DFT results

When a sheet of 1T-TiSe2 (P-3m1) (3 layers) is calculated with LDA, the work function φ is 5.64 eV. As measured, BaSe (Fm-3m) has a = 6.633 Å (cubic). When rock-salt BaSe (Fm-3m) is calculated with PBEsol, the cell length a is 6.558 Å. We ran rev-vdW-DF2 on Cr2Cl3Br3 (R3) (remark: without LO-TO splitting) and found that its top zone-centre optical mode is 332 cm⁻¹. When a neutral W-on-Mo antisite defect in WMoS3Se (P3m1) (supercell of 24 atoms) is calculated with HSE06, the theoretical widest gap in the density of states around E_F is 1.250 eV and the theoretical energy gap between occupied and unoccupied states is 1.250 eV. When a substitutional N impurity at the C site (site 2 of 3) in SnC (P6_3mc) (sublattice concentration 1/24) is calculated with PBEsol, the ΔE_sub is -0.57 eV. We ran MACE-MPA-0 (machine-learned potential) on the (100) RhNiAs surface (P4/nmm) (3.6 Å thick film) and found that its surface energy σ is 1.29 J/m2. When RbK2AgCr2O8 (P-3m1) is calculated with PBE+U (remark: doubtful), the effective mass of electrons is 3.87 m0. When the (110) L10 CuNi surface (8.7 Å thick film) is calculated with r²SCAN, the surface energy σ is 2.22 J/m2. When HgCd (R-3m) is calculated with PBE, the D(E) averaged from about 0.2 eV below to about 0.2 eV above E_F is 0.355 states/eV per atom and the average v_F is 12.35 10⁵ m/s. When a neutral Cd vacancy (site 3 of 3) in CdZnO2 (P3m1) (36-site supercell, all Δμ = 0 relative to the elemental phases) is calculated with PW91 (remark: doubtful: it includes the strain energy of another functional's geometry), the ΔE_f is 4.63 eV. We ran r²SCAN on the (010) MoP2 surface (Cmc2_1) (11.1 Å thick film) and found that its D(E) averaged from about 0.2 eV below to about 0.2 eV above E_F is 0.220 states/eV per atom. When the (001) HfZr2N3 surface (I4/mmm) (20.4 Å thick film) is calculated with PBE (remark: doubtful: it includes the strain energy of another functional's geometry), the surface energy σ is 1.38 J/m2. We ran PBEsol on Sr3CuFe2O6 (P4/mmm) and found that its cell length a is 3.855 Å and its c-axis lattice parameter is 10.36 Å. When In5P4As (I-4m2) is calculated with MACE-MPA-0+D3(BJ) (machine-learned potential), the elastic constant C44 is 37.72 GPa, the isotropic Poisson ratio (VRH) is 0.330, the H_V (empirical estimate) is 4.026 GPa, the speed of sound (longitudinal, polycrystalline) is 4.656 km/s, the polycrystalline transverse sound velocity is 2.344 km/s and the elastic-constant Debye temperature T_D is 262.7 K. When NbSnS2Se2 (Cm) is calculated with r2SCAN+rVV10 (remark: doubtful: it includes the strain energy of another functional's geometry), the ΔE_f is -0.73 eV/atom. We ran WC on a substitutional Te impurity at the As site in Nb4AsP3 (Pmm2) (sublattice concentration 1/4) (remark: doubtful: it includes the strain energy of another functional's geometry) and found that its ΔE_sub is 1.42 eV. When a slab cut parallel to the (001) plane of TiO2 (ca. 9 Å thick) is calculated with LDA, the electron affinity χ is 4.38 eV. Experiment gives NaCl (rock salt, Fm-3m) an electron affinity of 0.5 eV (single crystal, from lowering of Na work function at Na colloids in NaCl, photoconductivity versus photoemission threshold). We ran r²SCAN on the (110) surface of rock-salt NaCl (Fm-3m) (6.0 Å film) and found that its electron affinity χ is 1.58 eV. We ran rSCAN on a substitutional P impurity at the Te site in TeS3 (Im-3m) (sublattice concentration 1/8) (remark: doubtful: it includes the strain energy of another functional's geometry) and found that its ΔE_sub is -0.42 eV. When a substitutional Mn impurity at the Ni site (next to 3 Ag, 1 Cu, 6 Ni and 4 Sn) in Ni4AgCuSn2 (R-3m) (dopant: Mn, 6.25%) is calculated with PBE, the cell length a is 4.312 Å, the c-axis lattice parameter is 21.34 Å, the average distance from the dopant site to its 14 nearest neighbors is 2.857 Å and the relative variation of the volume per atom is 1.085 %. When the (010) InGaAl2N4 surface (Cm) (4.9 Å thick film) is calculated with LDA (remark: doubtful: it includes the strain energy of another functional's geometry), the surface energy σ is 2.18 J/m2. We ran PBEsol on a neutral Ti vacancy in BaTiO3 (Pm) (supercell of 30 atoms) and found that its average displacement of first-nearest-neighbor atoms away from the defect site is 0.188 Å and its max. displacement of host atoms is 0.327 Å. When a neutral Ba vacancy in BaSrAl2As2 (Pm) (24-site supercell, all Δμ = 0 relative to the elemental phases) is calculated with PBEsol (remark: doubtful), the ΔE_f is 2.64 eV. We ran LDA on a slab cut parallel to the (001) plane of VSi2 (thickness ≈ 10 Å, Ta substituted for the outermost V) and found that its D(E) averaged from about 0.2 eV below to about 0.2 eV above E_F is 0.642 states/eV per atom.